interstitial H near the interface of pseudomorphic Al0.5Ga0.5N on GaN(0001), 5.3 Å into the GaN from interface 1, the Ga face, (0001), of GaN against Al0.5Ga0.5N, bonded to 1 N at charge +1, bonded to 3 Ga at charge -1 by HSE06 hybrid DFT (remark: one site in one model; a metastable level; this method missed its lab check) -> Et − Ev (0/-1), GaN 2.02 eV, EC − Et (0/-1, GaN) 1.19 eV, Et − Ev (0/-1), Al0.5Ga0.5N 2.48 eV, EC − Et (0/-1, Al0.5Ga0.5N) 1.67 eV
O vacancy near the interface of SiO2 on the polar faces of GaN, SiO2/GaN interface #1 (Ga-polar, (0001)), 0.7 Å on the amorphous SiO2 side by HSE06 hybrid DFT (remark: one site in one model; a metastable level; this method missed its lab check) -> Et − Ev (+2/+1), GaN 2.02 eV, Et − Ev (+1/0), GaN 1.50 eV
H interstitial near the interface of fully strained Al0.25Ga0.75N on GaN(0001), 2.5 Å into the Al0.25Ga0.75N from interface 1, the Ga face, (0001), of GaN against Al0.25Ga0.75N, bonded to 1 N at charge +1, bonded to 3 Ga at charge -1 by HISS (remark: one site in one model; the same calculation in HSE06 missed its lab check) -> Et − Ev (+1/-1), GaN 3.24 eV
Ga vacancy near the interface of Al2O3 on GaN(0001), 1.6 Å into the GaN from interface 2 (N-face (000-1) GaN against Al2O3), site bonded to 4 N by TASK (remark: one site in one model; the defect moves or rebonds away from this site; the same calculation in HSE06 missed its lab check) -> Et − Ev (+3/+2), GaN 0.50 eV, Et − Ev (+2/-1), GaN 0.80 eV
N(Si)2 dangling-bond defect near the interfaces of Si3N4 with the polar faces of GaN, Si3N4/GaN interface #2 (N-polar, (000-1)), 3.4 Å on the amorphous Si3N4 side by HSE06 hybrid DFT (remark: one site in one model; the defect moves or rebonds away from this site; this method missed its lab check) -> Et − Ev (+1/0), GaN 1.16 eV, EC − Et (+1/0, GaN) 2.05 eV, ε(+1/0) − E_VBM, a-Si3N4 0.78 eV, energy from the +1/0 transition level up to the amorphous Si3N4 CBM 3.66 eV
a Ga dangling bond (backed by three N) near the interface of Al2SiO5 on GaN(0001), 0.8 Å into the GaN from interface 1, the Ga face, (0001), of GaN against Al2SiO5 by TASK (remark: one site in one model; one charge is only metastable; the same calculation in HSE06 failed its lab check on Si and SiC) -> Et − Ev (0/-1), GaN 3.28 eV
near-interface O vacancy in HfO2/GaN(0001), interface 1, GaN (0001) (Ga face)/amorphous HfO2, d = 2.5 Å into the HfO2, site bonded to 3 Hf atoms by r2SCAN meta-GGA (remark: one site in one model; a metastable level in HSE06; the defect moves or rebonds away from this site; the same calculation in HSE06 missed its lab check) -> Et − Ev (+1/0), GaN 2.26 eV